ordered AlTa$_{0.5}$Nb$_{0.5}$O$_4$ in #30 by r²SCAN => lattice constant a 4.760 Å, lattice constant b 4.477 Å, lattice constant c 11.29 Å, density 6.290 g/cm³, mean distance to the nearest neighbour 1.885 Å, shortest distance from Al to its first shell of neighbours 1.874 Å
InGaAl4Sb6 in P3m1 by GGA-PBE => lattice constant a 4.453 Å, lattice constant c 21.79 Å, density 4.541 g/cm³, mean distance to the nearest neighbour 2.705 Å, shortest distance from Sb to its first shell of neighbours 2.684 Å, longest distance from Sb to its first shell of neighbours 2.857 Å